First-principles data

Crystal; Space group; Theory; Result
Al2GaInCl8; P-3m1, No. 164; r2SCAN+rVV10; "Al 3p orbital occupancy per atom 1.4; Cl 3p orbital occupancy per atom 5.5; occupied Cl 3p band center relative to the valence band maximum -2.32 eV"
Sc4AsTe4; C2/m, No. 12; r2SCAN+rVV10; "Sc 3d orbital occupancy per atom 1.8; occupied Sc 3d band center relative to the Fermi level -3.02 eV; As 4s orbital occupancy per atom 1.6; occupied As 4s band center relative to the Fermi level -11.43 eV; As 4p orbital occupancy per atom 4.1; occupied As 4p band center relative to the Fermi level -3.40 eV"
C8H6Br2HgN4; P2_1/c, No. 14; r2SCAN+rVV10; "Hg 5d orbital occupancy per atom 9.9; occupied Hg 5d band center relative to the valence band maximum -5.54 eV; C 2p orbital occupancy per atom 2.5; occupied C 2p band center relative to the valence band maximum -5.51 eV; N 2p orbital occupancy per atom 3.4; occupied N 2p band center relative to the valence band maximum -4.13 eV"
Al9Ni3Dy; R32, No. 155; r2SCAN meta-GGA; "Dy 5d orbital occupancy per atom 2.6; occupied Dy 5d band center relative to the Fermi level -2.41 eV; Ni 3d orbital occupancy per atom 8.9; occupied Ni 3d band center relative to the Fermi level -2.57 eV; Al 3p orbital occupancy per atom 2.2; occupied Al 3p band center relative to the Fermi level -3.58 eV"
C16H10Se4; P21/c; r2SCAN+rVV10; "C 2p orbital occupancy per atom 3.0; H 1s orbital occupancy per atom 0.7; occupied H 1s band center relative to the valence band maximum -6.91 eV; Se 4p orbital occupancy per atom 4.0; occupied Se 4p band center relative to the valence band maximum -3.91 eV"
C12H38B4N2O6; P-1, No. 2; r2SCAN+rVV10; "C 2p orbital occupancy per atom 2.8; occupied C 2p band center relative to the valence band maximum -5.06 eV; H 1s orbital occupancy per atom 0.8; occupied H 1s band center relative to the valence band maximum -4.40 eV; B 2p orbital occupancy per atom 2.2; occupied B 2p band center relative to the valence band maximum -2.63 eV"
Sn5La8S; I-4, No. 82; r2SCAN meta-GGA; "Sn 5p orbital occupancy per atom 3.0; occupied Sn 5p band center relative to the Fermi level -1.60 eV; S 3p orbital occupancy per atom 4.6; occupied S 3p band center relative to the Fermi level -4.31 eV"
Y2LaCaAs4; P2/m, No. 10; r2SCAN+rVV10; "As 4p orbital occupancy per atom 4.1; occupied As 4p band center relative to the Fermi level -1.32 eV"